DFT results

crystal & space group & method & result \\
\hline
LiTa3O8 & P21/c & DFT-r2SCAN & depth of the self-trapped hole's level 2.17 eV; hole self-trapping energy 0.77 eV \\
K$_{15}$Ga$_7$Al$_8$O$_{27}$(NH)(OH)F$_3$ & P1 & DFT-r2SCAN & depth of the self-trapped hole's level 2.35 eV; hole self-trapping energy 1.17 eV \\
Cs2TcO3F3 & P63mc & r2SCAN+rVV10 & depth of the self-trapped hole's level 2.74 eV; hole self-trapping energy 1.00 eV \\
CeCdF6 & R-3 & DFT-r2SCAN & depth of the self-trapped hole's level 3.06 eV; hole self-trapping energy 1.15 eV; hole hopping barrier 0.29 eV \\
Ca$_4$Ta$_2$O$_9$ & P$\bar{3}$c1 & DFT-r2SCAN & depth of the self-trapped hole's level 2.28 eV; hole self-trapping energy 0.91 eV \\
Na3ScCl6 & P21/c & r2SCAN+rVV10 & depth of the self-trapped hole's level 2.84 eV; hole self-trapping energy 1.02 eV \\
Sr$_2$Ca$_3$V$_3$O$_{13}$ & P1 & r2SCAN+rVV10 & depth of the self-trapped hole's level 2.34 eV; hole self-trapping energy 1.26 eV \\
Ba$_2$Sr$_3$O(O$_2$)$_4$ & C2/m & DFT-r2SCAN & depth of the self-trapped hole's level 2.31 eV; hole self-trapping energy 0.98 eV \\
KCuCO$_3$ & C2/m & DFT-r2SCAN & depth of the self-trapped hole's level 0.55 eV; hole self-trapping energy 0.13 eV \\
Na$_{23}$AuSi$_{12}$O$_{36}$ & P1 & DFT-r2SCAN & depth of the self-trapped hole's level 2.28 eV; hole self-trapping energy 1.05 eV \\
LiLa5Si4ON10 & P1 & DFT-r2SCAN & depth of the self-trapped hole's level 0.69 eV; hole self-trapping energy 0.14 eV \\
RbLiO$_2$ & P2$_1$/c & DFT-r2SCAN & depth of the self-trapped hole's level 2.87 eV; hole self-trapping energy 1.28 eV \\
Bi$_3$GaO$_6$ & Cmc2$_1$ & DFT-r2SCAN & depth of the self-trapped hole's level 1.43 eV; hole self-trapping energy 0.50 eV \\
Sn2(AsO4)(PO4)(OH)2·2H2O & P-1 & r2SCAN+rVV10 & depth of the self-trapped hole's level 2.57 eV; hole self-trapping energy 1.08 eV; depth of the level of a hole self-trapped on O 2.57 eV \\
AgInZrF$_8$ & P$\bar{1}$ & DFT-r2SCAN & depth of the self-trapped hole's level 2.62 eV; hole self-trapping energy 1.26 eV \\
CaSn$_3$F$_{12}$ & P2$_1$ & DFT-r2SCAN & depth of the self-trapped hole's level 3.08 eV; hole self-trapping energy 1.54 eV \\
Na$_2$GaF$_5$ & Cmcm & DFT-r2SCAN & depth of the self-trapped hole's level 5.20 eV; hole self-trapping energy 2.11 eV \\
Be$_2$Si$_3$CN$_4$ & F222 & DFT-r2SCAN & depth of the self-trapped hole's level 0.61 eV; hole self-trapping energy 0.10 eV \\
Rb$_4$NaVWO$_4$F$_8$ & P2$_1$/m & r2SCAN+rVV10 & depth of the self-trapped hole's level 2.56 eV; hole self-trapping energy 1.09 eV \\